crystal, case, method, remark, segregation energy from the film's middle (negative if favorable) [eV per Y]
"substrate-free ZrO2 film 6 cation layers thick, cut parallel to the (001) plane of the monoclinic P21/c crystal", "2×1, bare, 2 Y for Zr and 1 O vacancy per cell (54 Å²), dopants in the cation layer just beneath the outermost one", PBEsol on r2SCAN+rVV10 geometries, the same calculation in r2SCAN+rVV10 missed its lab check; includes a lasting rearrangement of the host; the doped film is only metastable with the dopants in the middle, -0.514